tetragonal Ta5Re (space group P4/mmm) / SevenNet-l3i5 (machine-learned potential) / elastic stiffness c44 19.28 GPa / Hill-averaged Poisson ratio 0.446 / polycrystalline longitudinal sound velocity 3.833 km s⁻¹ / shear sound speed (polycrystalline) 1.201 km s⁻¹ / θ_D from the mean sound velocity 156.6 K
tetragonal CaAg2Se4 (space group I4_1/a) / WC / atomic volume 24 Å³ per atom
Sr2BaAl (space group P4mm) / AM05 / formation energy -0.1 eV atom⁻¹
orthorhombic RuSi (ruthenium monosilicide) (space group Immm) / LDA / atomic volume 13 Å³ per atom